| Crystal | System | Theory | Remark | Segregation energy relative to the film center (negative if favorable) [eV per La] |
|---|---|---|---|---|
| M-phase (P21/c) Hf0.5Zr0.5O2 (-111) film with 6 layers of metal ions and vacuum on both sides | Hf and Zr in alternate planes, bare, doped with 1 La for Hf and 1 interstitial H per 44 Å² cell, dopants in the outermost cation layer | PBEsol on r2SCAN+rVV10 geometries | the same calculation in r2SCAN+rVV10 missed its lab check | -2.445 |